First-principles data

We ran r2SCAN+rVV10 on Y2BrCl2 in No. 12 and found that its mean Bader atomic volume of yttrium is 19.9 Å3, its mean Bader atomic volume of bromine is 34.7 Å3 and its mean Bader atomic volume of chlorine is 27.0 Å3.
When NbSe2S in P21/m is calculated with r2SCAN+rVV10, the mean Bader atomic volume of niobium is 12.6 Å3, the mean Bader atomic volume of selenium is 24.2 Å3 and the mean Bader atomic volume of sulfur is 20.4 Å3.
When Mg4NiPd3 in No. 166 is calculated with DFT (r2SCAN), the mean Bader atomic volume of magnesium is 5.5 Å3, the mean Bader atomic volume of nickel is 21.5 Å3 and the mean Bader atomic volume of palladium is 26.1 Å3.
When Cr5SnS8 in No. 8 is calculated with DFT (r2SCAN), the mean Bader atomic volume of chromium is 9.6 Å3, the mean Bader atomic volume of tin is 28.1 Å3 and the mean Bader atomic volume of sulfur is 23.0 Å3.
We ran DFT (r2SCAN) on Sr3ZnGe3 in No. 12 and found that its mean Bader atomic volume of strontium is 20.8 Å3, its mean Bader atomic volume of zinc is 20.6 Å3 and its mean Bader atomic volume of germanium is 33.5 Å3.
When Mg2CoGa8 in No. 123 is calculated with DFT (r2SCAN), the mean Bader atomic volume of magnesium is 6.0 Å3, the mean Bader atomic volume of cobalt is 13.9 Å3 and the mean Bader atomic volume of gallium is 19.6 Å3.
When Sc8GeTe4Se3 in R-3m is calculated with DFT (r2SCAN), the mean Bader atomic volume of scandium is 12.1 Å3, the mean Bader atomic volume of germanium is 31.6 Å3, the mean Bader atomic volume of tellurium is 37.2 Å3 and the mean Bader atomic volume of selenium is 30.2 Å3.
We ran DFT (r2SCAN) on Y2RuPdAl4 in No. 38 and found that its mean Bader atomic volume of yttrium is 16.0 Å3, its mean Bader atomic volume of ruthenium is 34.3 Å3, its mean Bader atomic volume of palladium is 31.2 Å3 and its mean Bader atomic volume of aluminum is 13.6 Å3.